Computed values

When Li2NbO6Ta (space group C2/c) is calculated with MACE-MPA-0 (machine-learned potential), the volume is 12.7 Å³/atom.